DFT results

According to r2SCAN meta-GGA, B2 GaNi (Pm-3m) has a G-modulus of 50.5 GPa and a modulus of elasticity in tension of 138 GPa.
At the GGA-PBE level, TlTaS3 (thallium tantalum sulfide) (Pnma) shows an E_form of -0.81 eV atom⁻¹.
According to r2SCAN meta-GGA, potassium chromite (R3m) has an E_form of -2.13 eV atom⁻¹.
According to r2SCAN+U+rVV10, Tl2CoBr4 (thallium cobalt bromide) (P21/m) has a maximum on-site magnetic moment of 2.58 Bohr magnetons, a saturation magnetisation μ_0M_s of 0.00 T and an E(lowest non-FM order) − E(FM) of -2 meV per magnetic atom.
At the r2SCAN meta-GGA level, LaSm2Nb3O12 (I41/amd) shows an E_form of -3.34 eV atom⁻¹.
At the r2SCAN+U level, CuMnF4 (copper manganese fluoride) (Pc) shows an E_form of -2.40 eV atom⁻¹.
At the the RPA on formation and cohesion (on PBEsol's orbitals) level, Li5Ge (lithium germanide) (P-3m1) shows a formation energy in the random phase approximation of -0.25 eV atom⁻¹ and a RPA cohesive energy of 2.08 eV atom⁻¹.
At the r2SCAN meta-GGA level, HLaSiZr (P4/nmm) shows a theoretical density of 5.43 g/cm^3, an energy above the convex hull of competing phases of 79 meV/atom and an E_coh per atom of 4.89 eV atom⁻¹.
At the r2SCAN meta-GGA level, Ba2RhNbO6 (barium rhodium niobium oxide) (P4/mmm) shows a theoretical density of 7.04 g/cm^3, an energy above the convex hull of competing phases of 54 meV/atom and an E_coh per atom of 5.93 eV atom⁻¹.
According to GW (G0W0@r2SCAN), BaIn2Po4 (I422) (start: r²SCAN) has a theoretical band gap Eg of 1.10 eV.
According to r2SCAN meta-GGA, Li3MoBr6 (lithium molybdenum bromide) (P-62m) has a maximum on-site magnetic moment of 1.89 Bohr magnetons, a saturation magnetisation μ_0M_s of 0.00 T and an E(lowest non-FM order) − E(FM) of -522 meV per magnetic atom.
At the r2SCAN meta-GGA level, Yb2MnSe4 (ytterbium manganese selenide) (Fd-3m) shows a cell volume per atom of 26.9 Å^3/atom.
According to r2SCANh, BaHgO2 (barium mercury oxide) (P63/mmc) has a net magnetization of 0.00 μB/atom.
According to r2SCAN meta-GGA, lithium molybdate (I-42d) has a G-modulus of 22.8 GPa and a modulus of elasticity in tension of 59 GPa.
At the r2SCAN+rVV10 level, Tl2Pt3S4 (thallium platinum sulfide) (P2/m) shows a theoretical density of 9.75 g/cm^3 and an E_coh per atom of 4.40 eV atom⁻¹.
According to GGA-PBE, SnF3 (tin fluoride) (Pm-3m) has a theoretical density of 3.61 g/cm^3, an energy above the convex hull of competing phases of 107 meV/atom, an E_coh per atom of 3.97 eV atom⁻¹ and a DOS at the Fermi level of 0.18 per eV per atom.
At the r2SCAN meta-GGA level, potassium calcium iodide (Cmcm) shows an E_form of -1.81 eV atom⁻¹.
According to r2SCAN meta-GGA, YMg2Rh3 (P4/mmm) has a theoretical density of 7.49 g/cm^3, an E_coh per atom of 4.58 eV atom⁻¹ and a DOS at the Fermi level of 0.41 per eV per atom.
At the PBEsol+DMFT at 600 K with a fixed double counting level, Nb6Fe16Al4Si3 (I4/mmm) (double counting: fixed, kelvin: 600) shows a magnetic-ion contribution to the states at the poorer edge of the DMFT gap (0 if there is no gap or a wide band sets it) of 0.0 %.
At the r2SCAN meta-GGA level, Br13La6Na5O6 (Cmm2) shows an E_form of -2.53 eV atom⁻¹.
According to GGA-PBE, intermetallic MnCo2 (Fd-3m) has a theoretical density of 7.82 g/cm^3, an energy above the convex hull of competing phases of 100 meV/atom, an E_coh per atom of 4.56 eV atom⁻¹ and a DOS at the Fermi level of 1.15 per eV per atom.
At the HSE06 hybrid DFT level, YGa3S6 (yttrium gallium sulfide) (R3) shows a theoretical band gap Eg of 3.19 eV.
According to r2SCAN meta-GGA, GeMo2Si3N8 (Pm) has a net magnetization of 0.00 μB/atom.
At the r2SCAN+U+rVV10 level, MnSnF6 (manganese tin fluoride) (R-3) shows a theoretical density of 4.41 g/cm^3 and an energy above the convex hull of competing phases of -84 meV/atom. Experimentally, MnSnF6 (R-3) has a density of 3.99 g/cm³ (LiSbF6 type, from X-ray cell).